Calculated properties

r²SCAN run on Sr12Zn6In (space group Im-3) finished: energy of formation = -0.2 eV/atom
r²SCAN run on orthorhombic VIr2Pt (space group Ama2, No. 40) finished: energy of formation = -0.5 eV/atom
r²SCAN run on YGa3 (space group P63/mmc) finished: energy of formation = -0.6 eV/atom
r²SCAN run on hexagonal La6GaSn2 (space group P-62m, No. 189) finished: energy of formation = -0.7 eV/atom
r²SCAN run on tetragonal Sc4TcTl3 (space group P4/mmm, No. 123) finished: energy of formation = -0.4 eV/atom
r2SCAN+U run on orthorhombic UNbO5 (space group P2221, No. 17) finished: energy of formation = -3.2 eV/atom
r2SCAN+U run on Sr2ScWO6 (space group P-1) finished: energy of formation = -3.2 eV/atom
r2SCAN+rVV10 run on tetragonal CsBaPaS4 (space group I4mm, No. 107) finished: energy of formation = -2.0 eV/atom
r2SCAN+rVV10 run on C2H4N6O2 (space group C2/c) finished: energy of formation = 0.0 eV/atom
r2SCAN+rVV10 run on monoclinic Ba8PdGa2 (space group C2/m, No. 12) finished: energy of formation = -0.3 eV/atom
r2SCAN+rVV10 run on LiTlTiTe3 (space group P21/m) finished: energy of formation = -0.7 eV/atom
r²SCAN run on tetragonal NbPd7 (space group I4/mmm, No. 139) finished: energy of formation = -0.3 eV/atom
r²SCAN run on rhombohedral LaPd4CuGa2 (space group R-3m, No. 166) finished: energy of formation = -0.7 eV/atom
r2SCAN+U run on triclinic CuNi2SbO6 (space group P1, No. 1) finished: energy of formation = -1.2 eV/atom
r²SCAN run on hexagonal Ti5AgSn3 (space group P63/mcm, No. 193) finished: energy of formation = -0.3 eV/atom
r²SCAN run on tetragonal Y2Ni3IrP4 (space group P-4m2, No. 115) finished: energy of formation = -1.0 eV/atom
r2SCAN+rVV10 run on C6H21Cl3N2 (space group P21) finished: energy of formation = -0.3 eV/atom
r²SCAN run on orthorhombic Mg2NiCuGa4 (space group Amm2, No. 38) finished: energy of formation = -0.3 eV/atom
r2SCAN+rVV10 run on triclinic C24H32N2O4 (space group P-1, No. 2) finished: energy of formation = -0.2 eV/atom
r²SCAN run on tetragonal YRu2Ga2B (space group P4/mmm, No. 123) finished: energy of formation = -0.7 eV/atom
r2SCAN+U run on monoclinic CaGe2VO6 (space group C2/c, No. 15) finished: energy of formation = -2.4 eV/atom
r²SCAN run on tetragonal Cs3RuF7 (space group P4/mbm, No. 127) finished: energy of formation = -2.7 eV/atom
r²SCAN run on tetragonal Cu5Si (space group P4/mmm, No. 123) finished: energy of formation = 0.1 eV/atom
r²SCAN run on monoclinic YRh2Sb (space group P21/m, No. 11) finished: energy of formation = -0.8 eV/atom